Calculated properties

When a Zn atom (bonded to 5 O; 3.35 Å from the defect) at interstitial H (charge -1; as a hydroxyl; nearest metals Ga at 2.5 Å, Ga at 2.5 Å, Ga at 2.8 Å, Ga at 2.9 Å and In at 3.0 Å) in glassy InGaZnO4 is calculated with r²SCAN (remark: not checked against measurements; a learned potential made the glass; metals trap two of the electrons, and in HSE06 such forms are almost never as stable as charge +1; includes a lasting rearrangement of the glass; without the cell's charged background, about 0.2 eV higher per unit of positive charge; with the core hole its sign may differ), the initial-state Zn 1s binding-energy shift (relative to its element's mean in the defect-free film) is 0.22 eV and the initial-state Zn 1s binding-energy shift (relative to the same atom without the defect) is 0.25 eV.